{"compound": "hydroxylated (101) face of α-cristobalite SiO2 with 4.9 OH nm⁻² present as single silanols", "system": "band of the antisymmetric C-H stretch of CH3 bonded to N (the higher in wavenumber of 2 such; 6 modes per cell) at the reacting site after the step B-O-H* + Hf(NMe2)4 → B-O-Hf(NMe2)3* + HNMe2 (earlier: BCl3 binds at O-H and loses Cl as HCl, then H2O replaces the grafted group's Cl with OH, releasing HCl (twice)), computational cell 1.6 nm² in area", "method": "r²SCAN+rVV10", "remark": "not checked against measurements; the product may have lower forms", "infrared intensity (per cell, field normal to the surface) [km/mol]": 34}